{"formula": "ordered Ba0.5Sr1.5HfSe4", "sg": "Pm", "xc": "DFT-r2SCAN", "remark": "doubtful: the cell and its end members may not have kept one structure", "energy of mixing from Ba2HfSe4 and Sr2HfSe4 in the P21/m structure [meV/atom]": 10.70}